r2SCAN predicts that N(C)⁰ in Hf₂CN [R3̄m] (28-site supercell) has an avg. 1NN radial relaxation around the defect (+ outward, − inward) of 0.018 Å and a largest displacement magnitude among host-lattice atoms of 0.021 Å.

HSE06 gives Ba₂H₆CoO₆ [P2₁/c] (remark: doubtful) a calculated largest spacing between adjacent energy levels near the Fermi level of 4.635 eV.

MACE-MPA-0 (machine-learned potential) gives Cd2HgZnS4 [P3m1] a C44 of 14.20 GPa.

r2SCAN+SOC predicts that the (11-20) surface of Mg2CdZn2S5 [R3m] (7.9 Å film) (remark: doubtful: it includes the strain energy of another functional's geometry) has an E_surf of 0.52 J/m2.